DFT results

compound & symmetry & functional & result \\
\hline
RbSrUBr6 & P-31c, no. 163 & r2SCAN+U & unsigned on-site spin magnetic moment (U, w/ SOC) 2.68 μ_B; net spin magnetic moment including spin–orbit interaction 2.90 μB per formula unit \\
CsVSbI6 & P312, no. 149 & r2SCAN+U+rVV10 & unsigned on-site spin magnetic moment (V, w/ SOC) 2.68 μ_B \\
Na3MnPu2S6 & C2/m, no. 12 & r²SCAN & unsigned on-site spin magnetic moment (Mn, w/ SOC) 4.41 μ_B; unsigned on-site spin magnetic moment (Pu, w/ SOC) 4.22 μ_B; net spin magnetic moment including spin–orbit interaction 13.69 μB per formula unit \\
Co2(TeO3)Cl2 & P21/m & r2SCAN+U+rVV10 & unsigned on-site spin magnetic moment (Co, w/ SOC) 2.55 μ_B \\